Computed values

Task: estimate the HSE06-D3(BJ)//r2SCAN+rVV10 result for the reaction Ga(C2H5)3(g) + H* → Ga(C2H5)2* + C2H6(g) (exchange with a surface group; the molecule's C atom bonds to the surface group's H atom, and the rest of the molecule stays on the surface) at a surface In atom on InN(0001) surface with hydrogen adatoms (three out of four top-layer atoms carry H, 1.30 nm² simulation cell) (remark: not checked against measurements).
Answer: adsorption energy before reaction (negative if bound) -1.44 eV, reaction energy from separated reactants to separated products -1.99 eV, reaction energy from separated reactants to adsorbed products, before desorption -2.22 eV and product desorption energy 0.23 eV

Q: What does ωB97X-D3(BJ) give for gaseous Ti(N(CH3)2)2(NH2NH)Cl?
A: The electric dipole magnitude is 4.17 D.